Calculated properties

A (100)-oriented surface of MnWSb7(BF4)7F36 in Cmm2 was studied in r2SCAN+rVV10, where its E_surf equals 0.14 J/m^2.